## IGZO (InGaZnO₄) (P2/m), N_O-N_O associate, Ga/Zn row-ordered model, q = +2, S = 1, O sites with 2 Ga + 2 Zn at 1.99 Å mean and 3 In + 1 Zn at 2.12 Å mean, ≈C1 symmetry
DD-PBE0 on HSE06 geometries results
remark: the ground state is unsure
total spin-up minus spin-down population of the Ga atoms: 0.06 electrons
total spin-up minus spin-down population of the In atoms: 0.04 electrons
total spin-up minus spin-down population of the N atoms: 1.65 electrons
total spin-up minus spin-down population of the O atoms: 0.15 electrons
total spin-up minus spin-down population of the Zn atoms: 0.09 electrons

## 4H-silicon carbide (P6₃mc), pair made of substitutional vanadium on the Si site and a Si monovacancy, 4H polytype, charge -2, spin 1/2, on the hexagonal site of Si and the quasi-cubic site of Si, about C1 symmetry, nucleus: Si with 4 C at 1.83 to 1.91 Å, 1.83 Å from the atom with the most spin, the lower in isotropic coupling's size of 2 such
PBEsol on HSE06 geometries results
remark: the ground state is unsure
local spin population from Voronoi analysis: 0.008 electrons

## bare (100) surface of ZrN, ordered monolayer of the phosphonic acid C4H11O3P (R-PO(OH)2 → RPO3H* + ½ H2, R = butyl), 2-molecule cell, 3.82 molecules/nm²
rev-vdW-DF2 results
remark: this kind of calculation missed its lab check; such changes were mostly too negative
Φ_coated − Φ_uncoated: 0.18 eV

## (101) face of alpha-cristobalite SiO₂ carrying 4.9 hydroxyls per square nanometre as single silanols, O atom (in C10H24N3O3W; bonded to 2 O) of the adsorbed product of the step O-W(NtBu)2(NMe2)* + O3 → O-W(NtBu)2(NMeCH2-OOOH)* (earlier: W(NtBu)2(NMe2)2 binds at O-H and loses NMe2 as HNMe2), 0.61 nm⁻² coverage
r²SCAN on r²SCAN+rVV10 geometries results
remark: the product may have lower forms; less sure, as electrons probably drifted into a level that the hole pulls down
Bader charge on core-ionised O, counting the hole's positive charge: 0.03 e
gain in QTAIM electron population of the adsorbate due to the core hole (exaggerates the charge transfer): 0.15